Simulation summary

An ultrathin sheet of cadmium mercury zinc chloride CdHgZn$_{2}$Cl$_{8}$ was studied in PBE+D4+U (remark: doubtful: it includes the strain energy of another functional's geometry), where its mixing enthalpy ΔH$_{mix}$ with respect to CdZnCl$_{4}$ and HgZnCl$_{4}$ in the same 2D structure equals 0.660 meV/atom.